compound, symmetry, functional, result, experiment
Ti9N, P63/mmc, r2SCAN, atomic volume 15.8 Å3/atom, -
Cr-jarosite KCr3(SO4)2(OH)6, -, r²SCAN+U, elastic shear modulus 44 GPa; Young's modulus E 104 GPa, -
SmDy2O4I, Cmcm, PBE, atomic volume 18.6 Å3/atom, -
Cs3Al2TaO7, P63/mmc, r2SCAN, density 5.99 g/cc; E_compound − E_competing phases 67 meV/atom; atomization energy per atom 5.59 eV atom⁻¹, -
β-gold monoselenide, C2/m, r²SCAN+rVV10, heat of formation -0.06 eV atom⁻¹, "formation enthalpy = -7.9 kJ/mol (monoclinic, 298 K)"
NbMoB2, Amm2, r2SCAN, calculated electronic band gap 0.00 eV, -
Y3Cu5Be2Si5, Imm2, PBE, atomic volume 15.3 Å3/atom, -
Lu3Te4, C2/m, r²SCAN+D4, atomic volume 30.6 Å3/atom, -
Li2Ni3GeO6, P2/m, r²SCAN+U, heat of formation -1.65 eV atom⁻¹, -
ScNbNi2Sn2, R3m, HSE06, calculated lowest direct bandgap 1.35 eV, -
NiCo2TiO5, P1, r²SCAN+U, heat of formation -1.85 eV atom⁻¹, -
NaMnF5, C2/c, r2SCAN, heat of formation -2.79 eV atom⁻¹, -
Ba3Fe4Ni2As6, C2/m, r2SCAN, total magnetic moment per atom 0.00 μB per atom, -
MnFeIn2O6, Pc, r2SCAN, heat of formation -1.81 eV atom⁻¹, -
Cs4PbSBr4, Pmm2, r²SCAN+rVV10, heat of formation -1.74 eV atom⁻¹, -
Cs5Au2Bi, C2/m, PBE, heat of formation -0.32 eV atom⁻¹, -